Calculated properties

gas-phase addition MoO2(acac)2 + H2O → MoO(acac)2(OH)2, acac: acetylacetonate by PBE0-D3(BJ)//ωB97X-D3(BJ) (remark: not checked against measurements) -> reaction enthalpy at 298 K 52.5 kJ/mol
Sc(cyclo[C(CH2)CHCHCHCH]) adsorbed on Al/Sc-terminated Al3Sc(111) precovered with 12.1 N per nm², 1.16 nm² cell by rev-vdW-DF2 (remark: the surface itself rearranges; the layer rearranges into a lower form than its reference; may include a further rebuilding of the surface) -> shortest bond from adsorbate Sc to surface Al 2.88 Å, shortest bond from adsorbate Sc to surface Sc 3.27 Å, shortest bond from adsorbate C to surface Al 2.02 Å, longest Sc-C bond length within the adsorbate 2.64 Å, longest C-C bond length within the adsorbate 1.50 Å
a-In-Ga-O (cation ratio In:Ga = 3:1), O atom (bonded to 4 In at 2.18 to 2.59 Å), melt-quench model no. 3, without defects by HSE06 on r²SCAN geometries (remark: such values missed their lab check; a learned potential made the glass; the sign means little, as η is near 1) -> quadrupole coupling C_Q of ¹⁷O 2.22 MHz
elementary step CH3C(CH2)CH3* + * → CH3C(CH2)CH2* + H* on Mo3Si(110) with Si termination by rev-vdW-DF2 -> C-H distance in the transition state (breaking bond) 1.67 Å, magnitude of the transition state's imaginary frequency (rigid slab) 507 cm-1, net Bader charge on the adsorbate in the transition state -0.53 e, zero-point correction to the forward barrier -0.19 eV